Calculated properties

Q: What does detailed balance with unit sticking on rev-vdW-DF2 give for the BHCl2 adsorbate on Mo(321) (remark: this method missed its lab check on binding energies; some starts fell apart, so it may be short-lived)?
A: The log10 of the desorption rate constant in s⁻¹ at 200 °C is -9.1, the log10 of the desorption rate constant in s⁻¹ at 300 °C is -4.6 and the log10 of the desorption rate constant in s⁻¹ at 400 °C is -1.4.

Q: What does detailed balance with unit sticking on r2SCAN+rVV10//rev-vdW-DF2 give for Si2H6 on (110)-oriented tetragonal MoSi2 with a mixed Mo/Si terminating layer (remark: the same calculation in rev-vdW-DF2 missed its lab check on binding energies; an adsorbate has partly split)?
A: The log10 of the desorption rate constant in s⁻¹ at 200 °C is -7.1, the log10 of the desorption rate constant in s⁻¹ at 300 °C is -2.9 and the log10 of the desorption rate constant in s⁻¹ at 400 °C is 0.1.

Task: estimate the detailed balance with unit sticking on r2SCAN+rVV10//rev-vdW-DF2 result for the Al(CH3)2F adsorbate on Rh(111) (remark: the same calculation in rev-vdW-DF2 missed its lab check on binding energies; some starts fell apart, so it may be short-lived; the slab's lower magnetic state isn't used).
Answer: log10 of the desorption rate constant in s⁻¹ at 200 °C -7.6, log10 of the desorption rate constant in s⁻¹ at 300 °C -3.3 and log10 of the desorption rate constant in s⁻¹ at 400 °C -0.2

Task: estimate the detailed balance with unit sticking on rev-vdW-DF2 result for Ru(C6H6)(tmm) adsorbed on Ru(0001) (tmm: trimethylenemethane) (remark: this method missed its lab check on binding energies).
Answer: log10 of the desorption rate constant in s⁻¹ at 200 °C -1.8, log10 of the desorption rate constant in s⁻¹ at 300 °C 1.4 and log10 of the desorption rate constant in s⁻¹ at 400 °C 3.5

Q: What does detailed balance with unit sticking on r2SCAN+rVV10//rev-vdW-DF2 give for Ir(cod)Cp adsorbed on Ir(111) (cod: 1,5-cyclooctadiene) (remark: the same calculation in rev-vdW-DF2 missed its lab check on binding energies)?
A: The log10 of the desorption rate constant in s⁻¹ at 200 °C is 1.3, the log10 of the desorption rate constant in s⁻¹ at 300 °C is 4.2 and the log10 of the desorption rate constant in s⁻¹ at 400 °C is 6.2.

Q: What does detailed balance with unit sticking on r2SCAN+rVV10//rev-vdW-DF2 give for O2 adsorbed on W(110) (remark: the same calculation in rev-vdW-DF2 missed its lab check on binding energies; some starts fell apart, so it may be short-lived)?
A: The log10 of the desorption rate constant in s⁻¹ at 200 °C is 1.3, the log10 of the desorption rate constant in s⁻¹ at 300 °C is 3.8 and the log10 of the desorption rate constant in s⁻¹ at 400 °C is 5.5.